According to RPBE//rev-vdW-DF2, CH$_3$Cl/Mo(111) (remark: the same calculation in rev-vdW-DF2 missed its lab check) has an adsorption energy (negative if bound) of -0.11 eV and a formation energy (against CH4(g), HCl(g) and H2(g)) of 0.83 eV.
At the r2SCAN level, the $\mathrm{Pd_{Hf}}$ defect in monoclinic HfO$_2$ (space group P2$_1$/c) (charge -2, atom: O with 3 Hf at 2.03 to 2.15 Å, 3.1 Å from the defect) shows a Bader charge of O (ground state) of -1.30 e and a change in the Bader charge of O (from the perfect crystal) of 0.05 e.